Relaxed structures from a DFT study of interstitial H near the interface of amorphous Al2O3 on bixbyite In2O3(001)

They can include metastable forms and reference structures, such as a clean host or a free molecule. Learned potentials proposed many of the starting structures, and made any amorphous part.

A periodic cell (Al88HIn96O276, charge -1), relaxed in HSE06:
461
Lattice="10.1571 10.1571 0 -10.1571 10.1571 0 0 0 26.5713" pbc="T T T"
O -0.562 3.199 0.002
O 1.568 11.267 0.03
O -0.605 13.345 0.004
O -3.649 3.975 0.197
O -3.739 14.118 0.187
O 1.933 14.638 0.188
O 1.945 4.477 0.252
O -6.296 9.461 0.349
O 3.87 9.457 0.374
In -7.491 7.742 0.919
In 2.671 7.758 0.96
In 0.095 15.088 1.043
In -2.268 2.665 1.145
In 0.086 4.936 1.081
In 7.616 7.745 1.148
In 0.2 9.804 1.097
In -2.309 12.828 1.137
In 0.216 19.983 1.075
In 2.71 2.777 1.238
In -4.842 5.405 1.218
In -2.562 7.725 1.154
In 2.708 12.959 1.215
In 5.355 5.421 1.275
In -4.882 10.707 1.253
In 5.281 10.712 1.268
O -0.838 1.227 2.113
O 1.193 6.411 2.147
O -3.853 9.077 2.138
O 6.317 9.078 2.135
O -0.861 11.376 2.114
O 1.185 16.57 2.127
O -5.971 14.19 2.244
O 4.184 14.185 2.244
O -6.165 6.776 2.307
O 4.007 6.78 2.336
O 1.71 9.142 2.433
O -8.443 9.15 2.406
O -1.403 4.123 2.495
O -3.392 6.312 2.518
O -1.093 8.639 2.483
O -1.42 14.282 2.477
O -3.36 16.492 2.526
O -1.082 18.811 2.473
O -6.502 11.486 2.551
O 3.654 11.495 2.555
O -3.674 11.869 2.639
O 6.495 11.868 2.644
O 1.376 3.617 2.683
O 1.364 13.783 2.66
In 2.649 5.233 3.324
In -2.341 10.267 3.336
In 7.828 10.27 3.336
In 2.644 15.391 3.31
In 0.485 17.902 3.642
In -0.175 2.672 3.696
In -4.648 7.743 3.66
In 0.481 7.746 3.66
In 5.52 7.758 3.672
In -0.183 12.826 3.675
In -5.246 12.83 3.769
In 4.906 12.831 3.768
In -7.497 10.3 3.991
In 2.657 10.312 3.995
In -2.375 5.219 4.057
In -2.358 15.376 4.059
O 1.352 1.695 4.836
O -1.056 6.801 4.805
O -6.154 8.716 4.75
O 4.006 8.726 4.757
O 1.344 11.863 4.838
O -3.715 13.837 4.826
O 6.434 13.834 4.828
O -1.049 16.961 4.803
O 3.66 4.133 4.913
O 1.729 6.356 4.883
O -3.375 9.18 4.855
O 6.788 9.185 4.856
O -1.416 11.43 4.871
O 8.746 11.428 4.871
O 3.65 14.293 4.913
O 1.729 16.511 4.871
O -3.841 6.435 5.233
O 6.324 6.435 5.232
O -8.906 9.105 5.201
O 1.251 9.114 5.214
O -0.958 4.034 5.264
O -6.06 11.485 5.276
O 4.09 11.491 5.284
O -0.947 14.189 5.256
In 0.158 0.494 6.224
In -2.385 2.698 6.232
In 2.691 2.703 6.232
In 0.152 5.588 6.228
In -7.484 7.776 6.214
In -2.407 7.781 6.213
In 2.672 7.785 6.218
In 7.755 7.778 6.212
In -4.928 9.965 6.21
In 5.226 9.969 6.21
In 0.152 10.661 6.229
In -2.379 12.856 6.232
In 2.68 12.866 6.235
In -4.933 15.058 6.243
In 5.213 15.058 6.242
In 0.158 15.743 6.224
O 1.274 4.056 7.197
O -6.062 6.443 7.2
O 4.1 6.448 7.191
O -0.98 9.13 7.17
O -3.816 11.523 7.178
O 6.337 11.522 7.179
O 1.267 14.212 7.218
O -0.978 19.281 7.167
O -6.515 9.208 7.537
O 3.641 9.214 7.545
O -1.04 1.731 7.634
O -3.364 4.13 7.557
O -1.425 6.372 7.551
O 1.334 6.826 7.642
O -3.749 8.76 7.623
O 6.407 8.757 7.617
O -8.44 11.444 7.575
O 1.713 11.45 7.592
O -1.036 11.897 7.644
O -3.351 14.289 7.559
O -1.423 16.523 7.555
O 1.334 16.973 7.634
O -6.124 13.833 7.67
O 4.022 13.828 7.676
In 2.689 5.259 8.428
In -2.407 10.339 8.407
In 7.752 10.331 8.398
In 2.681 15.41 8.443
In 0.495 2.717 8.755
In -5.299 7.807 8.757
In -0.202 7.806 8.756
In 4.863 7.806 8.752
In -4.575 12.874 8.782
In 0.497 12.875 8.781
In 5.57 12.872 8.779
In -0.204 17.949 8.757
In -2.396 5.263 9.089
In -7.477 10.335 9.105
In 2.681 10.343 9.113
In -2.376 15.411 9.102
O -3.745 6.834 9.828
O 6.421 6.839 9.831
O -1.045 3.688 9.855
O 1.333 8.784 9.887
O -1.417 9.236 9.919
O 8.724 9.222 9.916
O -3.359 11.469 9.941
O 6.792 11.459 9.929
O -6.138 11.905 9.911
O 4.016 11.912 9.944
O -1.03 13.841 9.891
O 1.332 18.925 9.857
O 1.704 4.155 9.959
O 3.638 6.41 9.955
O 1.711 14.306 10
O 3.629 16.559 9.961
O 1.249 1.388 10.33
O -3.798 4.081 10.301
O -0.964 6.458 10.312
O -6.071 9.17 10.314
O 4.089 9.175 10.309
O -3.778 14.245 10.305
O -0.951 16.604 10.331
O 1.261 11.545 10.364
In -2.373 2.733 11.272
In 2.68 2.728 11.32
In 0.138 4.913 11.287
In -4.915 5.622 11.286
In 5.259 5.635 11.285
In -7.48 7.838 11.31
In -2.422 7.821 11.259
In 2.686 7.85 11.301
In 7.727 7.807 11.274
In 0.123 10.027 11.309
In -4.98 10.716 11.34
In 5.195 10.707 11.326
In -2.369 12.896 11.298
In 0.156 15.067 11.339
In 0.12 20.175 11.282
In 2.682 12.87 11.369
O -3.826 9.178 12.179
O 6.288 9.157 12.217
O -6.024 14.244 12.156
O 4.134 14.218 12.204
O 1.237 6.468 12.334
O -0.981 1.399 12.355
O -0.973 11.561 12.389
O 1.237 16.61 12.406
O -1.416 4.157 12.617
O -3.35 6.401 12.583
O -1.051 8.797 12.622
O -8.484 9.229 12.585
O -3.745 12 12.635
O 6.423 11.979 12.623
O -3.345 16.544 12.607
O -1.075 18.948 12.611
O 1.345 3.707 12.711
O -6.126 6.876 12.673
O 4.033 6.909 12.677
O 1.688 9.223 12.664
O -1.386 14.302 12.662
O -6.566 11.551 12.787
O 1.386 13.839 12.793
O 3.62 11.488 12.856
In 2.733 5.305 13.373
In -2.479 10.323 13.426
In 7.687 10.306 13.412
In 2.762 15.463 13.471
In 0.399 7.779 13.789
In 4.936 12.904 13.848
In 0.367 17.955 13.812
In -0.179 2.795 13.89
In -4.622 7.785 13.879
In 5.518 7.772 13.93
In -5.252 12.915 13.858
In -0.151 12.926 13.955
In -2.283 5.347 14.146
In -7.656 10.3 14.225
In -2.263 15.5 14.175
In 2.555 10.245 14.3
O -5.866 9.313 14.602
O 3.799 4.269 14.802
O -1.228 7.017 14.852
O -3.158 8.985 14.861
O 6.978 8.992 14.866
O 3.994 14.49 14.876
O -1.248 17.172 14.897
O 4.159 9.072 14.988
O 1.041 1.558 15.061
O -3.423 3.573 15.053
O 1.055 11.581 15.103
O -3.394 13.788 15.091
O -4.007 6.181 15.235
O 6.097 6.177 15.249
O 2.135 6.318 15.243
O -1.479 11.317 15.206
O 8.65 11.316 15.18
O 5.767 11.428 15.222
O -4.36 11.502 15.229
O -0.81 4.225 15.31
O 2.183 16.369 15.338
O 0.988 19.286 15.261
O 1.094 8.92 15.447
O -0.736 14.391 15.367
Al -2.892 12.209 15.799
Al 7.23 12.169 15.79
Al -2.165 8.08 15.932
Al 7.989 8.12 15.953
Al -5.415 10.318 15.992
Al -0.059 0.242 16.053
Al -0.028 10.347 16.106
Al 4.76 10.309 16.102
Al -4.2 4.724 16.178
O -6.843 11.348 16.192
Al 3.048 4.961 16.276
O 3.315 11.306 16.299
Al -4.118 14.934 16.259
O 1.591 3.922 16.444
O 1.678 14.011 16.446
Al 3.128 15.069 16.359
H -6.815 8.34 16.51
Al 1.9 2.124 16.686
Al 0.034 4.801 16.723
Al 1.655 7.321 16.667
Al 0.185 15.018 16.731
Al 1.914 12.246 16.784
Al 2.045 17.53 16.784
O -1.042 9.07 16.921
O -1.022 19.246 16.91
O -5.52 14.281 17.111
O 0.095 6.528 17.207
O 4.668 14.182 17.184
O 0.307 16.729 17.233
O -3.132 7.624 17.341
O -2.745 4.871 17.358
O 7.039 7.637 17.355
O -2.684 15.079 17.398
O 0.617 1.116 17.502
O -4.536 9.999 17.485
O 2.848 6.149 17.632
O 5.556 9.909 17.594
O 0.619 11.235 17.558
O 7.301 12.211 17.559
O -2.794 12.277 17.566
O 3.069 16.235 17.751
O 1.431 8.502 18.037
O 1.453 18.76 18.073
O -0.421 3.949 18.304
Al -0.338 8.118 18.348
Al -0.247 18.277 18.292
O 2.459 2.777 18.444
Al -2.188 3.494 18.388
Al -2.718 6.3 18.38
Al -4.303 8.457 18.436
Al -2.098 13.699 18.408
O -0.327 14.168 18.358
Al -2.582 16.52 18.398
O 2.433 12.943 18.548
Al -5.986 13.364 18.537
Al 5.832 8.316 18.582
Al 4.156 13.365 18.64
Al -3.617 11.031 18.689
Al 6.504 10.978 18.723
O 4.127 7.997 18.992
O -5.922 8.201 19.053
Al -9.405 10.836 19.227
Al 1.086 3.573 19.318
O -4.211 6.448 19.256
Al -7.535 8.759 19.343
Al 0.743 10.85 19.294
Al 3.339 6.21 19.391
Al -6.303 6.388 19.373
O 6.205 6.611 19.411
O -1.398 6.945 19.421
Al 2.577 8.703 19.355
O -5.139 11.983 19.366
O 5.011 11.96 19.42
O -1.256 17.118 19.424
O -3.313 9.425 19.526
Al 1.108 13.75 19.474
O 4.295 4.563 19.648
O 6.801 9.416 19.601
O -0.43 9.512 19.621
O -0.436 19.688 19.597
O -3.237 3.889 19.726
O -3.193 14.073 19.721
O 2.441 10.404 19.784
O -7.703 10.452 19.797
O 4.237 14.693 19.771
O 0.296 2.179 20.135
O -2.456 11.589 20.054
O 7.716 11.596 20.058
O 1.875 4.87 20.222
O 0.271 12.332 20.197
O 2.25 17.423 20.186
O 2.099 7.311 20.306
Al -4.226 5.249 20.634
Al -1.935 9.847 20.649
Al 8.237 9.832 20.642
O 1.828 14.869 20.645
Al -4.215 15.46 20.578
Al 3.928 11.145 20.8
Al -6.219 11.182 20.765
Al -3.638 12.726 20.915
Al 6.475 12.697 20.931
O 4.275 6.24 21.216
Al -1.605 6.788 21.239
Al -1.64 16.96 21.219
O -5.755 6.31 21.25
Al 3.698 4.24 21.411
Al -0.911 2.251 21.52
O -7.047 12.636 21.519
O 3.093 12.57 21.549
Al 3.637 14.361 21.523
Al 1.578 16.458 21.473
Al 1.661 6.147 21.63
Al -0.846 12.424 21.632
O -2.858 5.685 21.704
O -4.615 11.387 21.734
O -2.869 15.844 21.732
O -2.286 8.377 21.785
O 7.869 8.38 21.79
O -6.42 9.496 21.794
O 3.741 9.471 21.789
O 5.537 11.353 21.759
O -4.696 14.095 21.779
O 5.454 14.068 21.826
O -0.114 6.118 21.978
O -0.994 10.686 22.039
O 9.177 10.684 22.01
O -0.139 16.322 21.962
O -2.404 2.931 22.116
O -2.365 13.123 22.109
Al -6.154 7.723 22.221
Al 3.983 7.697 22.194
O 0.135 3.386 22.465
O 0.213 13.536 22.579
O 2.48 4.67 22.666
Al 1.81 2.861 22.79
O 2.378 17.446 22.789
O 2.396 7.337 22.867
Al 1.89 12.937 22.922
O -8.669 11.139 22.952
O 1.486 11.066 22.956
Al -3.239 4.201 23.102
Al -3.211 14.406 23.077
O 2.79 14.598 23.087
Al 2.935 10.11 23.222
Al -7.22 10.179 23.198
Al -3.219 8.297 23.343
Al 6.926 8.311 23.336
Al 0.004 0.079 23.395
Al -0.205 4.945 23.375
Al -0.004 10.205 23.417
Al -0.185 15.134 23.368
O -4.933 7.747 23.523
O 5.216 7.721 23.489
Al -4.425 11.347 23.479
Al 5.713 11.34 23.5
O 0.123 18.725 23.942
O 0.116 8.549 23.972
O -3.261 10.019 23.989
O 6.889 10.024 23.998
O -6.046 11.083 24.134
O 4.096 11.052 24.144
O -1.713 14.876 24.14
O -1.728 4.675 24.152
O -4.037 5.38 24.177
O -3.986 12.885 24.172
O 6.156 12.874 24.202
O -4.024 15.543 24.18
O -2.199 7.385 24.43
O -2.21 17.581 24.439
O 0.857 5.856 24.544
Al 1.756 7.678 24.549
O 0.905 15.99 24.507
Al 1.771 17.81 24.503
O 1.634 3.151 24.575
O -7.646 9.322 24.621
O 2.502 9.321 24.685
O 1.677 13.138 24.695
O -0.67 1.049 24.779
O -0.677 11.167 24.808
Al 4.827 6.334 24.898
Al -5.304 6.361 24.921
Al 2.4 14.898 25.025
Al 2.317 4.848 25.141
Al -2.653 5.812 25.241
Al -2.65 16.003 25.226
O 4.1 4.565 25.271
Al -0.703 7.765 25.412
Al -2.244 10.479 25.396
Al 7.923 10.511 25.383
O 3.168 16.983 25.408
Al -0.698 17.962 25.393
O 3.135 6.787 25.464
O 4.191 14.767 25.537
Al 0.47 2.244 25.568
Al 0.444 12.342 25.637
Al -4.901 13.41 25.58
Al 5.309 13.396 25.647
Al -6.934 10.606 25.743
Al 3.215 10.608 25.775
O -4.093 6.726 26.298
O 6.028 6.706 26.295
O 0.879 8.051 26.344
O -1.551 9.124 26.333
O 8.627 9.161 26.325
O 0.888 18.222 26.312
O -5.95 12.147 26.439
O -1.356 6.329 26.537
O -8.568 11.311 26.516
O -3.221 11.296 26.542
O 6.945 11.316 26.54
O 4.221 12.131 26.455
O -1.359 16.51 26.523
